DFT results

Within GLLB-SC, monoclinic hafnium trisulfide (P2_1/m) (uniaxially strained by +3% along [100], zero transverse strain) is found to have a harmonic average of the effective mass of holes over crystal directions of 0.872 m0.